DFT results

Compound; System; Method; Mean length of its Hf–F bonds with the surface prior to the kick [angstrom]; Mean length of its F–Hf bonds with the surface prior to the kick [angstrom]; Mean d_Hf-F within the group before the kick [angstrom]; Summed Bader atomic charges of the moiety before the momentum kick [e]; pre-kick Bader charge of the kicked Hf [e]; avg. Bader charge (bonded F neighbors, pre-kick) [e]
initially bare monoclinic HfO2(-111), then modified (O replaced by 2 F: 10.7 per nm²); recoil ejection of HfF5 from the surface, kick along the outward normal to the group HfF5 as a whole with ligands that it shared with its neighbours, which has 2 Hf-F and 3 F-Hf bonds to the surface and whose Hf lies 1.89 Å below the highest atom, 1.31 nm² cell at 0 K; r2SCAN; 2.22; 2.06; 2.03; -0.73; 2.79; -0.76